HSE predicts that VMoSi2C4 [P3m1] (at 4 GPa) has a calculated band-gap energy of 0.00 eV.

r²SCAN predicts that Cu2GaBSe4 [I-4] has a calculated band-gap energy of 1.29 eV.